Simulation summary

formula & space group & system & theory & remark & result \\
\hline
magnesium zinc sulfide (MgZn3S4) & #156 & neutral missing S atom (V_S) (site 8 of 8), 48-atom supercell, elemental reference states & DFT-HSE06 & doubtful: it includes the strain energy of another functional's geometry & formation energy 3.86 eV \\
intermetallic CrPd14Ga & #123 & - & N12 & doubtful: the run may have ended in a false, metastable or unconverged electronic or spin state & density of states within about 0.4 eV of the Fermi level 1.386 states/eV per atom; spin polarisation near the Fermi level -0.89 %; largest spin moment on one atom 0.054 μB \\
intermetallic Co3CuAl4 & #123 & (110)-oriented surface, 10.0-Å-thick slab & BEEF-vdW & - & work function 5.00 eV \\
BaThP2O8 & #15 & neutral missing O atom (V_O) (site 3 of 4), 48-atom supercell, elemental reference states & MACE-MPA-0 (machine-learned potential) & - & formation energy 4.92 eV \\